Simulation summary

## cubic K₂SiF₆ (Fm3̄m), neutral vacancy on the F sublattice, 36-atom cell, chemical potentials of the pure elements
SevenNet-l3i5 (machine-learned potential) results
E_f: 4.81 eV

## Fe6PtNi (Fm-3m), neutral Pt vacancy, 32-atom cell, from the pure elements
PET-OMat-S (machine-learned potential) results
E_f: 2.52 eV

## half-Heusler ScPtSb, neutral vacancy on the Sc sublattice, 24-atom cell, chemical potentials of the pure elements
MS2 results
remark: doubtful: it includes the strain energy of another functional's geometry
E_f: 4.19 eV

## Ti₆GaPb (P6̄m2), neutral Pb on the Ti site (site 2 of 2), 24-atom cell, chemical potentials of the pure elements
GGA-PBE results
E_f: 1.32 eV

## KNa₂AuO₂ (Pnnm), neutral vacancy on the O sublattice, 24-atom cell, chemical potentials of the pure elements
GGA-PBE results
remark: doubtful
E_f: 3.36 eV

## InGa2Al3N6 (Pm), neutral N-on-Al antisite (site 3 of 3), 24-atom cell, from the pure elements
GGA-PBEsol results
E_f: 8.37 eV

## beta-H₂CdO₂, neutral vacancy on the H sublattice, 30-atom cell, chemical potentials of the pure elements
PBE+D3(BJ) results
E_f: 2.86 eV

## MgCdHgZnTe₄ (I4̄), neutral Cd on the Mg site, 32-atom cell, chemical potentials of the pure elements
PET-OMAD-S (machine-learned potential) results
E_f: 0.85 eV

## TiMoSSe₃ (P3m1), neutral Se on the Mo site, 24-atom cell, chemical potentials of the pure elements
PBE+D3(BJ) results
E_f: 4.84 eV

## SiC (P3m1), neutral O interstitial, 40-atom cell, from the pure elements
GGA-PBEsol results
E_f: 0.96 eV

## Co4GeSi3 (R3), neutral Ge vacancy, 32-atom cell, from the pure elements
GGA-PBE results
remark: doubtful: it includes the strain energy of another functional's geometry
E_f: 1.42 eV

## TiSSe, neutral Se-on-S antisite in a sheet, 36-atom cell, from the pure elements
DFT-LDA results
remark: doubtful: it includes the strain energy of another functional's geometry
E_f: 0.52 eV

## ordered Hf₀.₅Ti₀.₅Si₂ (P2₁/m), neutral vacancy on the Si sublattice (site 2 of 4), 24-atom cell, chemical potentials of the pure elements
r²SCAN results
remark: doubtful: it includes the strain energy of another functional's geometry
E_f: 1.38 eV

## ScAg₂Al (Fm3̄m), neutral vacancy on the Al sublattice, 32-atom cell, chemical potentials of the pure elements
PET-MAD-S 1.6 (machine-learned potential) results
E_f: 2.00 eV

## GeSi₂ (Cm), neutral vacancy on the Si sublattice (site 3 of 8), supercell of 24 atoms, under silicon-rich conditions
GGA-PBEsol results
remark: doubtful
E_f: 2.39 eV

## Ge5Si3 (P3m1), neutral Ge-on-Si antisite (site 2 of 3), 32-atom cell, Si-rich
r²SCAN results
remark: doubtful: it includes the strain energy of another functional's geometry
E_f: -0.15 eV

## In₅Ga₂AlSb₈ (Amm2), neutral In on the Sb site (next to 2 Ga and 2 In), 32-atom cell, chemical potentials of the pure elements
GGA-PBE results
E_f: 1.24 eV

## HfPtSi (Pnma), neutral Pt vacancy, 24-atom cell, from the pure elements
r²SCAN results
E_f: 3.06 eV

## Ag₃CuI₄ (P4̄3m), neutral vacancy on the Cu sublattice, 32-atom cell, chemical potentials of the pure elements
r²SCAN results
remark: doubtful: it includes the strain energy of another functional's geometry
E_f: 0.17 eV

## Cu2ScGaO4 (P-3m1), neutral Ga vacancy, 32-atom cell, from the pure elements
PET-OMat-S (machine-learned potential) results
E_f: 6.33 eV

## CoAl3 (P4/mmm), neutral Al vacancy (13-fold site), 32-atom cell, Co-rich
DFT-LDA results
E_f: 1.75 eV

## Si₂CGe (R3m), neutral Ge on the Si site (next to 4 C), 32-atom cell, chemical potentials of the pure elements
GGA-PBEsol results
E_f: 0.82 eV

## ordered In₀.₅Ga₁.₅O₃ (Cm), neutral vacancy on the O sublattice (site 6 of 6), 30-atom cell, chemical potentials of the pure elements
MACE-MPA-0 (machine-learned potential) results
E_f: 4.71 eV

## beta-Ge₃N₄, neutral vacancy on the N sublattice (site 2 of 2), supercell of 28 atoms, under germanium-rich conditions
GGA-PBEsol results
E_f: 2.31 eV

## ordered Ge₁.₅Si₁.₅N₄ (Imm2), neutral vacancy on the Si sublattice (4-fold site), 28-atom cell, chemical potentials of the pure elements
SevenNet-0+D3(BJ) (machine-learned potential) results
E_f: 9.13 eV

## graphite (C) (P6₃/mmc), neutral H interstitial defect, 36-atom cell, chemical potentials of the pure elements
rev-vdW-DF2 results
E_f: 1.56 eV

## HgBa₂CuO₄ (P4/mmm), neutral native Hg interstitial, 32-atom cell, chemical potentials of the pure elements
optB88-vdW results
remark: doubtful: it includes the strain energy of another functional's geometry
E_f: 1.13 eV

## Sc₃InAlN₅ (R3m), neutral vacancy on the N sublattice (site 5 of 5), 30-atom cell, chemical potentials of the pure elements
r²SCAN results
remark: doubtful: it includes the strain energy of another functional's geometry
E_f: 3.97 eV

## 1T-SnSe₂ (P3̄m1), neutral Sn on the Se site, supercell of 27 atoms, under selenium-rich conditions
SevenNet-0+D3(BJ) (machine-learned potential) results
E_f: 1.69 eV

## R-phase BiFeO₃, neutral vacancy on the Fe sublattice, 30-atom cell, chemical potentials of the pure elements
RPBE results
remark: doubtful: it includes the strain energy of another functional's geometry
E_f: 3.39 eV

## 2H delafossite GaCuO₂, neutral vacancy on the Cu sublattice, 32-atom cell, chemical potentials of the pure elements
r²SCAN results
E_f: 1.17 eV

## FeNiB (Ima2), neutral B on the Ni site, 24-atom cell, chemical potentials of the pure elements
GGA-PBEsol results
E_f: 1.20 eV